Computed values

As4CsTh3 (space group R-3m), (0001) facet; GGA-PBE; vacuum work function 1.1 eV
ClF3InK (space group Cmcm); G0W0 from r²SCAN; theoretical E_g^QP (G₀W₀) 7.96 eV
Gd2Cu3Sn6 (space group I4mm); r²SCAN; cell volume per atom 23 Å³ per atom
AsCo3 (space group Pm-3m), no spin; GGA-PBE; formation energy 0.0 eV atom⁻¹
AsCoFe2Te5 (space group P-1); r²SCAN+rVV10; net magnetic moment μ 0.1 μB per atom
Au5CdPd (space group Cm), (112) facet; RPBE; RPBE ΔE_ads(*H) 0.06 eV
AlLa3 (space group Pm-3m), (221) facet; GGA-PBE; surface formation energy 0.8 J m-2
SbScTh (space group I4/mmm), (001) facet; RPBE; RPBE ΔE_ads(*N) -1.87 eV
Cu: the Cu(111) surface with 1 Cl, 2 O and 1 H added, structure a87f84; r²SCAN; energy referenced to the starting point -0.89 eV
1.4-µm-thick GaP doped at 1.5×10¹⁶ cm⁻³; VASP (mBJ); BV 69.8 V; electron impact ionization threshold 3.45 eV
as-grown Ge:Ga (Ga concentration 10^20.22 cm⁻³, growth at 900 °C); our DFT code (r²SCAN) (remark: an upper limit); log₁₀ of the charge carried by compensating defects in e per cm³ 12
cubic Rb3Sb (space group Fm-3m); r²SCAN+rVV10; net magnetic moment μ 0.0 μB per atom
CsLiLu2O4 (space group R3m); r²SCAN; D_calc 7.63 g/cc; atomization energy per atom 5.76 eV atom⁻¹
BMe(SMe)2, 350 °C; B3LYP-D3(BJ) saddle energies with OrbMol vibrations in transition-state theory; decimal logarithm of the selectivity in favour of oxide -0.67
35-nm-thick silicon with 2×10²⁰ As atoms/cm³ on a wafer with 1×10¹⁸ B atoms/cm³ following heat treatment at 1000 °C for 3 s; r²SCAN solubility by mass action in a pair-diffusion simulation; active dopant concentration at zero depth 8.14 10¹⁹ cm⁻³
BrF2NbO (space group P2_1); r²SCAN+rVV10; cell volume per atom 22 Å³ per atom
rhombohedral LaOF (space group R-3m), (0001) surface; r²SCAN+rVV10; surface formation energy 0.6 J m-2
LaYNiI (space group Pnma); r²SCAN+rVV10; formation energy -0.8 eV atom⁻¹
CaY2Cu3Si3 (space group Amm2); r²SCAN; D_calc 4.76 g/cc; energy relative to competing phases 64 meV/atom; atomization energy per atom 4.59 eV atom⁻¹; total density of states (TDOS) at E_F 0.47 per eV per atom
Ba2AuAl (space group Amm2), (013) surface; r²SCAN; surface formation energy 0.5 J m-2
B2P3ReSi (space group P6_3mc); r²SCAN; net magnetic moment μ 0.0 μB per atom
CdS4SnSr (space group I-4); HSE; theoretical bandgap 2.6 eV; vs experiment: CdS4SnSr (orthorhombic): band gap 2.05 eV
germanium containing 10^19.92 Ga atoms/cm³ and 10^20 Sn atoms/cm³ as grown in a 10^−6 bar hydrogen ambient at 900 °C; our DFT code (r²SCAN) (remark: in holes, at the solubility limit); base-10 logarithm of the doping limit per cm³ 20.94
Cs3W2Mo4As6 (space group I4/mmm); r²SCAN; D_calc 7.25 g/cc; energy relative to competing phases 57 meV/atom; atomization energy per atom 4.18 eV atom⁻¹; total density of states (TDOS) at E_F 0.13 per eV per atom